First-principles data

According to DFT-PBEsol, the band of the Si-O stretch of O bonded to Hf and Si (mixed with the Hf-O stretch of O bonded to Hf and Si; one mode per cell) at the reacting site after the step O-HfCl(OH)2* + H2O → O-Hf(OH)3* + HCl (earlier: HfCl4 binds at O-H and loses Cl as HCl, then H2O replaces the grafted group's Cl with OH, releasing HCl (twice)) on α-cristobalite SiO$_2$(101) with a single-silanol density of 4.9 nm⁻² (1.6 nm² cell) (remark: not checked against measurements; the product may have lower forms; rough, from few k-points) has a per-cell infrared absorption intensity summed over x and y in the surface plane of 100 km/mol.